Computed values

1. SiGe [Cm], +0.8% biaxial strain in the (010) plane: DFT (PBE) longest distance from Si to its first shell of neighbours 2.448 Å, strain normal to the (010) plane -0.339 %
2. tantalum tungsten molybdenum silicide (TaWMo2Si8) [Cmm2], at p = 1.5 GPa: DFT (PBEsol) longest distance from Si to its first shell of neighbours 2.646 Å, change in volume -0.689 %
3. ordered Sn0.5Si0.5O2 [C2221], under uniaxial strain of +1.6% in the [100] direction: DFT (PBE) longest distance from Si to its first shell of neighbours 1.643 Å, mean transverse strain -0.349 %
4. Si5C7 [Cm], -1% biaxial strain parallel to (010): r2SCAN meta-GGA longest distance from Si to its first shell of neighbours 2.773 Å, strain normal to the (010) plane 0.119 %
5. Ti2SiGe [Pmmm], +1.5% biaxial strain in the (001) plane: DFT (PBEsol) longest distance from Si to its first shell of neighbours 2.864 Å, strain normal to the (001) plane -1.940 %
6. ordered Ge1.5Si1.5N4 [C2], -3% biaxial strain parallel to (100): DFT (PBEsol) longest distance from Si to its first shell of neighbours 1.753 Å, strain normal to the (100) plane 3.526 %
7. ordered Si0.5Sn0.5 [Pmma], -3.6% biaxial strain parallel to (100): DFT (PBEsol) longest distance from Si to its first shell of neighbours 2.537 Å, strain normal to the (100) plane 2.728 %
8. W3Ge2Si4 [Fmm2], -1.6% biaxial strain parallel to (010): r2SCAN meta-GGA longest distance from Si to its first shell of neighbours 2.688 Å, strain normal to the (010) plane 0.550 %
9. ordered NiGe0.375Si0.625 [Pm], -2.25% biaxial strain parallel to (001): DFT (PBEsol) longest distance from Si to its first shell of neighbours 2.667 Å, strain normal to the (001) plane 2.472 %
10. Si4GeC3 [Cm], under uniaxial strain of +1.5% in the [010] direction: DFT (PBE) longest distance from Si to its first shell of neighbours 2.111 Å, mean transverse strain -0.385 %
11. NdGeSi [Imma]: DFT (PBE) longest distance from Si to its first shell of neighbours 2.443 Å
12. titanium tantalum silicide (TiTa2Si6) [C222], under uniaxial strain of -3% in the [010] direction: DFT (PBE) longest distance from Si to its first shell of neighbours 2.818 Å, mean transverse strain 0.440 %
13. GeSi5 [Pmma], under uniaxial strain of -1.6% in the [010] direction: r2SCAN meta-GGA longest distance from Si to its first shell of neighbours 2.397 Å, mean transverse strain 0.314 %
14. GeSi2O6 [C222], under uniaxial strain of +1% in the [100] direction: r2SCAN meta-GGA longest distance from Si to its first shell of neighbours 1.612 Å, mean transverse strain -0.351 %
15. CoPtPd2Si4 [Pm], +3% uniaxial strain along [010]: DFT (PBEsol) longest distance from Si to its first shell of neighbours 2.665 Å, mean transverse strain -1.170 %
16. lead silicide (Pb3Si5) [Pmm2], -2% biaxial strain parallel to (001): r2SCAN meta-GGA longest distance from Si to its first shell of neighbours 2.660 Å, strain normal to the (001) plane 2.589 %
17. MnP-type NiSi [Pnma], at 8 GPa: r2SCAN meta-GGA longest distance from Si to its first shell of neighbours 2.611 Å, change in volume -4.050 %
18. Zr2TiSiO8 [Cmmm]: DFT (PBE) longest distance from Si to its first shell of neighbours 1.855 Å
19. ordered Zr0.5Ti0.5Si [Pmc21], under uniaxial strain of +0.5% in the [001] direction: DFT (PBEsol) longest distance from Si to its first shell of neighbours 2.862 Å, mean transverse strain -0.138 %
20. ordered Li2MgSi0.5Sn0.5 [Cmm2]: DFT (PBEsol) longest distance from Si to its first shell of neighbours 3.434 Å
21. ordered Sn0.5Ge0.25Si0.25 [Pmm2]: DFT (PBE) longest distance from Si to its first shell of neighbours 2.633 Å
22. SnGeSi2O8 [Cmm2], -3% uniaxial strain along [100]: DFT (PBE) longest distance from Si to its first shell of neighbours 1.902 Å, mean transverse strain 0.419 %
23. PdNiGeSi [Pmc21], -1.2% uniaxial strain along [100]: DFT-LDA longest distance from Si to its first shell of neighbours 2.415 Å, mean transverse strain 0.458 %
24. ordered PtGe0.5Si0.5 [Pmn21], -1.5% biaxial strain parallel to (001): DFT (PBE) longest distance from Si to its first shell of neighbours 2.612 Å, strain normal to the (001) plane 1.559 %